First-principles data

According to r2SCAN meta-GGA, BiLa$_{3}$O$_{7}$ (No. 63) has a static dielectric constant of 32.8.
At the r2SCAN+U and HSE06 level, Fe$_{3}$O$_{10}$P$_{2}$ (No. 14) shows a static dielectric constant of 12.8.
At the r2SCAN and r2SCAN+rVV10 level, β-V2O5 (P21/m) shows a static dielectric constant of 28.9. When V2O5 (Pmmn) is measured, the static permittivity is 13.8.
At the r2SCAN meta-GGA level, LaY2TaO7 (Cmcm) shows a static dielectric constant of 28.2.
At the r2SCAN meta-GGA level, Ga$_{4}$SrO$_{7}$ (No. 31) shows a static dielectric constant of 11.9.
At the r2SCAN and r2SCAN+rVV10 level, SrPS$_{4}$ (No. 2) shows a static dielectric constant of 8.0.
At the r2SCAN+rVV10 and HSE06 level, C$_{6}$H$_{4}$Cl$_{2}$N$_{2}$NiO (No. 13) shows a static dielectric constant of 4.1.
According to PBEsol+U, Sc$_{2}$Mn$_{2}$O$_{7}$ (No. 227) has a static dielectric constant of 26.6.
At the r2SCAN and r2SCAN+rVV10 level, In(TeO3)Cl (P21/c) shows a static dielectric constant of 13.3.
According to r2SCAN and r2SCAN+rVV10, laurionite-type BaOHI has a static dielectric constant of 8.1.
According to r2SCAN meta-GGA, RhPSe (No. 198) has a static dielectric constant of 20.5.
According to r2SCAN meta-GGA, the rubidium potassium indium fluoride Rb2KInF6 (P21/c) has a static dielectric constant of 6.7.
According to r2SCAN+U and HSE06, FeF3 (Pm-3m) has a static dielectric constant of 8.0.
At the PBEsol+U level, thortveitite-type Mn$_{2}$P$_{2}$O$_{7}$ shows a static dielectric constant of 9.8. Experimentally, Mn2P2O7 (C2/m) has a static permittivity of 7.34 (ceramic, microwave frequency).
According to r2SCAN meta-GGA, RuFeTiSi (No. 216) has a static dielectric constant of 51.7.
At the r2SCAN meta-GGA level, AlZnON (No. 26) shows a static dielectric constant of 9.1.